[RPBE//rev-vdW-DF2] breakdown of CHNH2 already adsorbed on tungsten (110) into NH2* and CH* (remark: not checked against measurements): reaction energy (each species adsorbed separately) = -1.55 eV
[PBE0-D3(BJ)] gas-phase reaction Al(N(CH3)2)2(hfac) → Al(N(CH3)2)(hfac) + N(CH3)2, hfac: hexafluoroacetylacetonate (remark: not checked against measurements): reaction enthalpy at 298 K = 275.0 kJ/mol, reaction entropy at 298 K and 1 bar = 184 J/(mol K)
[ωB97M-V//ωB97X-D3(BJ)] gaseous SiF3(NEtMe), name: (ethylmethylamino)trifluorosilane: change in the cation's energy on relaxing from the neutral's geometry = -0.55 eV
[r2SCAN + Landauer transport] interstitial B at the Σ3 (112)[1-10] STGB in CsCl-structured NiAl, 1.24 solute atoms per nm² (remark: this method missed its lab check on pure metals' clean boundaries; may not be converged): specific resistance added to the clean boundary's = 0.101 fΩ m², specific resistance = 0.392 fΩ m², mean electron reflection probability = 29.1 %, Landauer conductance per area = 0.7425 ×10¹⁵ S/m²
[DFT-r2SCAN] amorphous gallium zinc oxide with an atomic Ga:Zn ratio of 1:5, H atom (neighbours Ga at 1.59 Å (which has 3 O), Zn at 1.82 Å (3 O); nearest O at 2.62 and 2.88 Å) at an O vacancy holding two H (charge +1; as two H on metals; the missing O was bonded to 2 Ga and 1 Zn; nearest metals Ga at 1.7 Å, Zn at 1.8 Å, Ga at 2.9 Å, Zn at 3.5 Å and Zn at 3.5 Å) (remark: a learned potential made the glass; this form is never the stable one in HSE06): net s spin on the atom (in its PAW sphere) = 0.012 electrons
[ωB97M-V//ωB97X-D3(BJ)] breakup of the free negative ion SiF2Br⁻ into SiFBr and F⁻ fragments (remark: not checked against measurements): dissociation energy at 0 K = 3.97 eV
[ωB97M-V/SMD//B3LYP-D4] transition state in the aqueous cleavage of the Si-C bond of Si(OSiH3)3-CH3 (a cluster model of a low-k organosilicate) by acid hydrolysis with H3O⁺, 3 further explicit waters, etchant at 1 mol/L, direct path with no adduct; at this point: Si-O forms, Si-C breaks and 3 H transfers: Si-C Wiberg bond order (bond to the leaving group) = 0.45, intrinsic atomic orbital charge on the central Si = 1.93 e, intrinsic atomic orbital charge on the leaving C = -0.89 e, Si-O Wiberg bond order (forming bond) = 0.03
[LAK on r2SCAN geometries] amorphous In-Ga-Zn-O (In:Ga:Zn = 2:1:1), O atom (bonded to 3 In; 3.22 Å from the defect) at interstitial H (charge -1; as a hydroxyl; nearest metals In at 2.5 Å, In at 2.7 Å, Zn at 2.7 Å, In at 2.8 Å and Ga at 3.0 Å) (remark: such values missed their lab check; a learned potential made the glass; metals trap two of the electrons, and in HSE06 such forms are almost never as stable as charge +1; includes a lasting rearrangement of the glass): quadrupole coupling C_Q of ¹⁷O = 4.74 MHz
[r2SCAN-D4//ωB97X-D3(BJ)] gas-phase ion-pair formation e⁻ + ZnEtPh → ZnPh⁻ + C2H5⁺ + e⁻ (remark: not checked against measurements): thermochemical threshold energy at 0 K = 9.85 eV
[DFT-r2SCAN] wurtzite AlN with Sc on 33.3% of the cation sites, (0001) film at +1% biaxial strain, one quasi-random Al32Sc16N48 cell, single domain (remark: not checked against measurements): elastic constant C11 = 304 GPa, elastic constant C12 = 141 GPa, elastic constant C13 = 130 GPa, elastic constant C33 = 188 GPa, elastic constant C44 = 110 GPa
[LAK on r2SCAN geometries] a-InGaZnO4 (low density, 4.75 g/cc), Ga atom (bonded to 4 O at 1.81 to 1.88 Å), defect-free, quenched sample 8 (remark: such values missed their lab check; a learned potential made the glass): quadrupole coupling C_Q of ⁷¹Ga = 19.2 MHz
[DFT-r2SCAN] InAs in F-43m, perfect screw dislocation, Burgers vector 1/2⟨110⟩, line along ⟨110⟩, lowest core structure found, dipole array with cores 21 Å apart (remark: not checked against measurements): shortest In-As bond (at the core) = 2.60 Å, longest In-As bond (at the core) = 2.77 Å, As-As bond length (at the core) = 2.49 Å, In-In bond length (at the core) = 2.82 Å
[B2GP-PLYP-D3(BJ)//ωB97X-D3(BJ)] gaseous RuS2, name: ruthenium disulfide (remark: not checked against measurements; the double hybrid and the other functionals disagree; a ground state's spin is unsure; spin-contaminated; an electronic state is unsure): vertical ionization energy = 9.42 eV
[HSE06-D3(BJ)//r2SCAN+rVV10] a-TiO2 with a surface OH coverage of 4.1 per nm², bis(ethylcyclopentadienyl)ruthenium adsorbed on a full inhibitor layer of aniline (bound by aniline + OH* → C6H6N* + H2O; 2.7 per nm²), 1.46 nm² cell (remark: not checked against measurements; one patch of a glass that a learned potential made): molecular adsorption energy (negative if bound) = -1.23 eV
[RPBE//r2SCAN+rVV10] initially bare InP(110), after adsorbing 8.2 HF per nm², removal of one surface atom as In(g), 1.47 nm² cell (remark: not checked against measurements; a rebuilt layer, which a real surface needn't reach; an upper bound): removal energy (at the easiest site found, with any ligands taken from the surface) = 3.85 eV
[transition-state theory on optB88-vdW//r2SCAN+rVV10 (no better than guessing on published processes)] clean Mo(110) vs. a-Si3N4, σ(NH2) = 4.3 nm⁻², σ(NH) = 4.3 nm⁻², initial uptake of bis(tert-butylimido)bis(dimethylamido)molybdenum after the inhibitor acetic acid (100 Pa; a layer with a one-molecule gap in each cell wherever it stays), precursor at 10 Pa (remark: r2SCAN+rVV10 missed its lab check on sticking probabilities; first steps on ideal surfaces, not a film's selectivity; one patch of a glass that a learned potential made; the limits are for a further step that takes 1 s or no time; the slab has a lower form; this approach missed its lab check on selectivity; uptake on Si3N4 is rough): lower limit of log10 of the uptake rate on Mo(110) over that on Si3N4 (150 °C) = 0.8, upper limit of log10 of the uptake rate on Mo(110) over that on Si3N4 (150 °C) = 16.1